With ωB97X-D3(BJ), we obtain for the gas-phase reaction Hf(CH3O)(MeCp)2(CH3) + cyclo[NHSiH2NHSiH2] → Hf(NHSiH2NHSiH2(cyclo[C(CH3)CHCHCHCH]))(CH3O)(MeCp)(CH3) (second reactant: a molecular model of a silazane ring of two Si; surface modeled: silicon nitride) (remark: another of the model's groups binds in the highest saddle, which may lie too low; a structure keeps a stray imaginary mode) an activation entropy at 298 K and 1 bar (from separated reactants, singlet path) of -201.1 J/(mol K) and a zero-point contribution to the activation enthalpy (from separated reactants, singlet path) of 6.8 kJ/mol.